Calculated properties

zinc telluride (ZnTe) [F-43m] by BEEF-vdW -> calculated widest gap near the Fermi level 1.259 eV, calculated gap between filled and empty levels 1.259 eV; vs expt.: band gap 2.2 eV (sphalerite)
Cd2SSe [I212121], Sb_S center (site 1 of 2), substituted fraction x = 1/8 by r2SCAN+rVV10 (remark: doubtful) -> net spin moment of the cell 0.333 μB, largest spin moment on one atom 0.105 μB
hafnium vanadium selenide (HfVSe4) [P21/m], two-dimensional (2D) nanosheet, number of layers: 2 by r2SCAN+D3(BJ) -> work function 5.8 eV
Ca-Rh-Zn compound CaRhZn [Pnma] by SevenNet-0 (machine-learned potential) -> bulk modulus 73 GPa
SrIr4Ga2Ge4 [I-42m], (001) surface, 13.4 Å film by PBEsol -> calculated band gap 0.0 eV
CaLa2RhO6 [R-3] by SevenNet-0 (machine-learned potential) -> energy of formation -2.6 eV/atom
V3Cr3Ge2 [R32], (10-10) surface, 7.5 Å film by r2SCAN -> density of states within about 0.2 eV of the Fermi level 0.809 states/eV per atom
indium gallium aluminum nitride (InGa6AlN8) [P3m1], neutral V_Ga center (site 2 of 6), 48-atom cell, chemical potentials of the pure elements by PBEsol -> defect formation energy 7.2 eV
Y-Pt-Au-In compound Y3PtAu2In3 [P-62m], (10-10) face, film 13.3 angstroms in thickness by HSE06 -> calculated band gap 0.0 eV
Sc-Ta-Co-Bi compound ScTaCo2Bi2 [Pmn21], (100) face, film 8.6 angstroms in thickness by HSE06 -> electron affinity 3.7 eV
zinc aluminum tin oxide (ZnAl2SnO6) [R3], neutral V_Al center (site 1 of 2), supercell of 40 atoms by mBEEF -> calculated widest gap near the Fermi level 2.718 eV, calculated gap between filled and empty levels 0.026 eV
RhPt5 [Cmmm], (100) surface, 5.8 Å film by HSE06 -> work function 5.7 eV
tantalum palladium telluride (Ta2Pd9Te) [P4/mmm], neutral Pd_Ta center, 24-atom cell, chemical potentials of the pure elements by MS-B86bl (remark: doubtful: it includes the strain energy of another functional's geometry) -> defect formation energy 1.2 eV
barium copper arsenide (BaCuAs) [P213], La_Ba center, substituted fraction x = 1/16 by HLE17 -> calculated widest gap near the Fermi level 1.137 eV, calculated gap between filled and empty levels 0.000 eV
Ga2STe2 [Imm2], (100) face, film 12.3 angstroms in thickness by HSEsol+SOC -> calculated smallest direct gap 2.373 eV
V-Mo compound VMo11 [Immm] by PBEsol -> density of states within about 0.4 eV of the Fermi level 0.602 states/eV per atom, shear modulus (Hill average) 121.6 GPa, Young's modulus (Hill average) 317.8 GPa, Poisson's ratio (Hill average) 0.307, longitudinal speed of sound in a polycrystal 6.569 km/s, transverse speed of sound in a polycrystal 3.465 km/s
In3Ga3P4Sb2 [P1], neutral V_Ga center (next to 1 In, 1 P and 2 Sb), supercell of 36 atoms by LDA -> density of states within about 0.4 eV of the Fermi level 0.261 states/eV per atom
lanthanum gold germanide (La2AuGe) [P4/mmm], (110) face, film 5.1 angstroms in thickness by BEEF-vdW (remark: doubtful: it includes the strain energy of another functional's geometry) -> surface energy 0.8 J/m2
indium aluminum arsenide (InAl2As3) [Pmn21], (100) face, film 12.3 angstroms in thickness by r2SCAN+rVV10 -> electron affinity 4.0 eV
Cu2GeSeTe2 [Imm2], (100) surface, 6.4 Å film by r2SCAN -> mean distance to the nearest neighbour 2.439 Å, distance between the film's outermost nuclei 4.608 Å, shortest distance between two atoms 2.349 Å
Y4Sc3GaC4O4 [Pm] by r2SCAN -> energy of mixing from YScCO and YGaCO in the R-3m structure 14.75 meV/atom
CrAsTe [P213], (001) face, film 9.4 angstroms in thickness by r2SCAN -> ionization energy 5.0 eV
barium lead hafnium oxide (BaPbHf2O6) [Pmm2], N_O center (site 4 of 4), 8.33% N doping by PBEsol -> net spin moment of the cell 1 μB, largest spin moment on one atom 0.441 μB
Ta-Nb compound Ta8Nb [I4/mmm], (110) face, film 13.9 angstroms in thickness by r2SCAN+SOC -> density of states within about 0.2 eV of the Fermi level 1.313 states/eV per atom
Ti-Pt-Al compound TiPt2Al, (110)-oriented film, thickness t ≈ 8 Å by HSE06 -> density of states within about 0.2 eV of the Fermi level 0.446 states/eV per atom
HfZr4C4N [I4/mmm], (110) face, film 9.3 angstroms in thickness by r2SCAN+SOC (remark: doubtful: it includes the strain energy of another functional's geometry) -> surface energy 1.7 J/m2
Y4O2I3Br [Cm] by MACE-MPA-0 (machine-learned potential) (remark: doubtful: it includes the strain energy of another functional's geometry) -> energy of mixing from Y2OBr2 and Y2OI2 in the C2/m structure 2.257 meV/atom
Mo2S2SeTe [Pm], two-dimensional (2D) nanosheet, layer count 1 by r2SCAN+D3(BJ) -> cleavage energy 0.4 J/m2
scandium zinc telluride (Sc6ZnTe2) [P-62m], (10-10) face, film 20.0 angstroms in thickness by HISS -> calculated band gap 0.0 eV
Fe2GeO5 [Cmcm], (010) face, film 9.8 angstroms in thickness by HSE06 -> net moment 1.2 μB/atom
NbAs [I41md], Cd substituting for As, 1 in 18 by HSE06 -> calculated gap between filled and empty levels 0.000 eV
aluminum gallium phosphide (Al2GaP3) [C2/m] by rMS-RPBEl -> calculated band gap 0.0 eV